{"compound": "Nb4N3", "space_group": "I4/mmm", "system": "Ta migration by the interstitial mechanism", "method": "PBEsol on r2SCAN geometries", "remark": "not checked against measurements", "E_m in the (001) plane [eV]": 1.05, "upper-bound activation energy for migration in three dimensions [eV]": 3.17, "dissolution energy of Ta at the rate-limiting saddle point (reference: bulk tantalum) [eV]": 8.66, "true interstitial energy above the ground-state configuration on a host lattice site [eV]": 0.27, "diffusion barrier between interstitial sites, excluding paths that rest on a host atom's site [eV]": 2.90}